First-principles data

Task: estimate the r2SCAN shifted to the HSE06 gap result for Ac2TcO5 (space group I4/m).
Answer: RI at 589 nm (polarization ⊥ c) 2.64 and index of refraction along c at a wavelength of 589 nm 2.57

Task: estimate the r2SCAN+U shifted to the HSE06 gap result for MgCrTi(PO4)3 (space group R3c).
Answer: RI at 589 nm (polarization ⊥ c) 1.79 and index of refraction along c at a wavelength of 589 nm 1.81

Q: What does r2SCAN+rVV10 shifted to the HSE06 gap give for I2 In1 K1 (space group P4/mmm)?
A: The RI at 589 nm (polarization ⊥ c) is 2.57 and the index of refraction along c at a wavelength of 589 nm is 2.58.

Q: What does r2SCAN+rVV10 shifted to the HSE06 gap give for In1 Sc1 Se3 Zn1 (space group P21/m)?
A: The refractive index at 589 nm in a direction 44° from the a axis is 3.22, the refractive index (589 nm, 23° from c) is 3.24 and the index of refraction for b-polarized light (589 nm) is 3.30.

Task: estimate the r2SCAN+rVV10 shifted to the HSE06 gap result for LiCuIn2Te4 (space group I-4).
Answer: RI at 589 nm (polarization ⊥ c) 3.49 and index of refraction along c at a wavelength of 589 nm 3.36

Task: estimate the r2SCAN+U shifted to the HSE06 gap result for Co1 Ge1 Ir1 O6 (space group P-31c).
Answer: RI at 589 nm (polarization ⊥ c) 3.53 and index of refraction along c at a wavelength of 589 nm 3.59

Q: What does r2SCAN shifted to the HSE06 gap give for H6 In1 Li3 (space group P21/c)?
A: The index of refraction for b-polarized light (589 nm) is 2.05, the refractive index at 589 nm in a direction 27° from the a axis is 2.11 and the refractive index (589 nm, 61° from c) is 2.12.

Q: What does r2SCAN shifted to the HSE06 gap with spin–orbit coupling give for F2 Fr1 Na1 (space group P4/nmm)?
A: The RI at 589 nm (polarization ⊥ c) is 1.53 and the index of refraction along c at a wavelength of 589 nm is 1.54.

Q: What does r2SCAN+rVV10 shifted to the HSE06 gap give for Cl6 In2 Tb1 Tl1 (space group R3)?
A: The RI at 589 nm (polarization ⊥ c) is 2.08 and the index of refraction along c at a wavelength of 589 nm is 2.13.

Task: estimate the r2SCAN+rVV10 shifted to the HSE06 gap result for Ba(OH)2·H2O (space group Pmc21).
Answer: RI at 589 nm (along a) 1.70, index of refraction for b-polarized light (589 nm) 1.66 and index of refraction along c at a wavelength of 589 nm 1.65

Task: estimate the r2SCAN+rVV10 shifted to the HSE06 gap result for C24H20Cd2Cl2N12O2 (space group P-1).
Answer: refractive index at 589 nm in a direction 53° from the a axis 1.64, refractive index at 589 nm in a direction 39° from the a axis 1.99 and refractive index (589 nm, 26° from c) 2.14

Q: What does r2SCAN+U shifted to the HSE06 gap give for Co1 Er2 O14 S2 Te2 (space group P-1)?
A: The refractive index (589 nm, 29° from c) is 1.79, the real part of the refractive index at 589 nm with the electric field 54° off the b axis is 1.86 and the refractive index at 589 nm in a direction 21° from the a axis is 1.88.

Q: What does r2SCAN+rVV10 shifted to the HSE06 gap give for Br2 Cl1 Lu1 (space group C2)?
A: The index of refraction along c at a wavelength of 589 nm is 1.86, the refractive index along a* (λ = 589 nm) is 1.89 and the index of refraction for b-polarized light (589 nm) is 1.90.

Q: What does r2SCAN shifted to the HSE06 gap with spin–orbit coupling give for Rb4Cd2PbGe (space group Amm2)?
A: The RI at 589 nm (along a) is 4.31, the index of refraction for b-polarized light (589 nm) is 2.45 and the index of refraction along c at a wavelength of 589 nm is 4.37.

Q: What does r2SCAN shifted to the HSE06 gap give for RbKTiO3 (space group P21/m)?
A: The refractive index at 589 nm in a direction 21° from the a axis is 1.78, the index of refraction for b-polarized light (589 nm) is 1.84 and the refractive index (589 nm, 42° from c) is 1.85.

Q: What does r2SCAN shifted to the HSE06 gap give for Ba7Zr(BO3)6 (space group R-3)?
A: The RI at 589 nm (polarization ⊥ c) is 1.76 and the index of refraction along c at a wavelength of 589 nm is 1.77.

Q: What does r2SCAN+rVV10 shifted to the HSE06 gap give for Na3Ce3ThS8 (space group R-3m)?
A: The RI at 589 nm (polarization ⊥ c) is 2.19 and the index of refraction along c at a wavelength of 589 nm is 2.03.

Task: estimate the r2SCAN+rVV10 shifted to the HSE06 gap result for C30H32N6NiO4P2S4 (space group P-1).
Answer: real part of the refractive index at 589 nm with the electric field 21° off the b axis 1.68, refractive index at 589 nm in a direction 18° from the a axis 1.94 and refractive index (589 nm, 43° from c) 2.10

Task: estimate the r2SCAN shifted to the HSE06 gap with spin–orbit coupling result for La2AtBr5 (space group Pm).
Answer: RI at 589 nm (along a) 2.15, refractive index n for 589 nm light polarised normal to (001) 2.22 and index of refraction for b-polarized light (589 nm) 2.24

Q: What does r2SCAN shifted to the HSE06 gap with spin–orbit coupling give for At4 Ca1 Sr1 (space group P2/m)?
A: The RI at 589 nm (along a) is 2.20, the index of refraction for b-polarized light (589 nm) is 2.23 and the index of refraction along c at a wavelength of 589 nm is 2.23.

Task: estimate the r2SCAN+rVV10 shifted to the HSE06 gap result for Br1 Cs1 H1 I1 (space group Pm).
Answer: refractive index at 589 nm in a direction 36° from the a axis 1.63, index of refraction for b-polarized light (589 nm) 1.65 and refractive index (589 nm, 46° from c) 2.01

Q: What does r2SCAN shifted to the HSE06 gap give for YbO2 (ytterbium dioxide) (space group C2/m)?
A: The index of refraction for b-polarized light (589 nm) is 1.90, the refractive index (589 nm, 34° from c) is 1.94 and the refractive index at 589 nm in a direction 26° from the a axis is 2.03.

Q: What does r2SCAN shifted to the HSE06 gap give for Li2CaTiO4 (space group I-42m)?
A: The RI at 589 nm (polarization ⊥ c) is 1.89 and the index of refraction along c at a wavelength of 589 nm is 1.88.

Q: What does r2SCAN+rVV10 shifted to the HSE06 gap give for C10H14Cl2N4OZn (space group P-1)?
A: The refractive index at 589 nm in a direction 11° from the a axis is 1.60, the real part of the refractive index at 589 nm with the electric field 21° off the b axis is 1.79 and the refractive index at 589 nm approximately along c* is 1.86.

Q: What does r2SCAN+rVV10 shifted to the HSE06 gap give for I6 Sc1 Th1 (space group P-31m)?
A: The RI at 589 nm (polarization ⊥ c) is 2.25 and the index of refraction along c at a wavelength of 589 nm is 3.74.

Task: estimate the r2SCAN shifted to the HSE06 gap result for CuInMo2O8 (space group C2/c).
Answer: refractive index (589 nm, 30° from c) 2.99, index of refraction for b-polarized light (589 nm) 3.12 and refractive index at 589 nm in a direction 29° from the a axis 3.60

Task: estimate the r2SCAN shifted to the HSE06 gap result for O8 S2 Sc1 Tl1 (space group P-3m1).
Answer: RI at 589 nm (polarization ⊥ c) 1.67 and index of refraction along c at a wavelength of 589 nm 1.68

Q: What does r2SCAN+rVV10 shifted to the HSE06 gap give for C2H3Cl3GaN (space group Pnma)?
A: The RI at 589 nm (along a) is 1.67, the index of refraction for b-polarized light (589 nm) is 1.62 and the index of refraction along c at a wavelength of 589 nm is 1.64.

Task: estimate the r2SCAN+U shifted to the HSE06 gap result for F6 Ni1 Tc1 (space group R-3).
Answer: RI at 589 nm (polarization ⊥ c) 1.66 and index of refraction along c at a wavelength of 589 nm 1.67

Q: What does r2SCAN shifted to the HSE06 gap give for F3 Sn1 (space group P42/mcm)?
A: The RI at 589 nm (polarization ⊥ c) is 1.73 and the index of refraction along c at a wavelength of 589 nm is 1.72.

Q: What does r2SCAN shifted to the HSE06 gap give for Dy1 Na1 P2 S6 (space group P-1)?
A: The real part of the refractive index at 589 nm with the electric field 48° off the b axis is 2.28, the refractive index at 589 nm in a direction 38° from the a axis is 2.37 and the refractive index (589 nm, 37° from c) is 2.51.

Q: What does r2SCAN shifted to the HSE06 gap give for Ag1 C1 N6 O2 (space group P2/c)?
A: The index of refraction for b-polarized light (589 nm) is 1.82, the refractive index at 589 nm approximately along c* is 1.89 and the refractive index at 589 nm in a direction 6° from the a axis is 2.09.